Simulation summary

Formula & Symmetry & Functional & Rigidity modulus [GPa] & Elastic modulus [GPa] \\
\hline
PdNbTi2 & No. 225 & r2SCAN & 54 & 145 \\
Ni2TiO4 (nickel orthotitanate) & No. 227 & r2SCAN & 73 & 195 \\